r2SCAN run on Y2Cr3O12 (P-1) finished: nearest-neighbour Cr–O distance = 1.61 Å, nearest-neighbour Y–O distance = 2.29 Å
r²SCAN+U+rVV10 run on nchwaningite (Mn₂SiO₃(OH)₂·H₂O) finished: in-plane conduction-band effective mass = 0.43 m_e, electron DOS mass m_de = 0.44 m_e, effective conduction band density of states (300 K) = 7.3e+18 cm⁻³, splitting between the lowest CB and the next like-spin CB = 1.04 eV, effective mass of holes = 43 m_e, hole mass m_h along the layers = 31 m_e
HSE06 run on KZnRhF₆ (Imma, No. 74) finished: calculated smallest direct gap = 3.69 eV, calculated band gap with SOC = 3.64 eV
r2SCAN run on Zr2Ni3Si (P63/mmc) finished: ħω_p = 2.61 eV, Fermi velocity v_F (rms) = 2.13 ×10⁵ m/s, ρ_0 × λ = 17.6 ×10⁻¹⁶ Ω m², plasma frequency along the direction where it is lowest = 2.45 eV, maximum plasma frequency = 2.69 eV, product of resistivity and electron mean free path along the most favourable axis = 15.5 ×10⁻¹⁶ Ω m²
r2SCAN run on Mg₂SbN (P6₃/mmc, No. 194) finished: Sb 5s orbital occupancy per atom = 1.9, mean energy of the filled antimony 5s states measured from the Fermi level = -8.99 eV, Sb 5p orbital occupancy per atom = 3.7, mean energy of the filled antimony 5p states measured from the Fermi level = -2.77 eV, N 2p orbital occupancy per atom = 5.1, mean energy of the filled nitrogen 2p states measured from the Fermi level = -2.29 eV
r2SCAN run on WMo₂PtN (P4/mmm, No. 123) finished: DOS at the Fermi level = 0.67 per eV per atom
r²SCAN+rVV10 run on Cs₅AgBr₄ (I4/mmm, No. 139) finished: m_e* in the ab plane = 0.30 m_e
r2SCAN run on Sr₇Ca₅ (Cmmm, No. 65) finished: atomic volume = 50.2 A^3/atom